First-principles data

compound, space group, functional, surface formation energy [J/m^2]
Cs₂Cu(SH)S(001) surface, P2₁/m, r2SCAN+rVV10, 0.19
BiSF(0001) surface, R3̄m, r2SCAN+rVV10, 0.13